We ran PBEsol ΔSCF on r2SCAN+rVV10 geometries on a surface Si atom (bonded to 3 Si, and to B of the adsorbate; 0.1 Å below the adsorbate-free surface's top heavy atom) beside intact adsorbed BMe3 on unpassivated silicon (100) in the p(2×2) tilted-dimer structure (θ = 0.85 nm⁻²) (remark: its lab check passed, but had no case like this; at best metastable, as a reacted form is lower) and found that its core-level Si 2p3/2 binding energy (from the vacuum level of the adsorbate-free surface, calibrated to one measured line) is 103.96 eV and its core-level Si 2p3/2 binding-energy shift (relative to the substrate's own line) is -0.38 eV.